First-principles data

Q: What does MACE-MPA-0 (machine-learned potential) give for triclinic YLuNb2O8 in P1, No. 1?
A: The modulus of rigidity (Hill average) is 71.75 GPa, the modulus of elasticity (Hill average) is 186.7 GPa, the ω_max(Γ) of the simulation cell is 729.0 cm-1, the mixing energy relative to YNbO4 and LuNbO4 in the P21 structure is 2.327 meV/atom, the Poisson's ratio (Voigt–Reuss–Hill average) is 0.301 and the vL (polycrystal) is 6.216 km/s.

Q: What does PBEsol give for a N atom occupying an O lattice site (site 2 of 2) in tetragonal BaSrTi2O6 in I4mm, No. 107 (8.33% N)?
A: The unit-cell parameter a is 5.555 Å, the unit-cell parameter c is 7.972 Å, the doped-site bond distance d_avg, averaged over the 2 nearest neighbours is 2.012 Å and the ΔV_atom/V_atom is 0.674 %.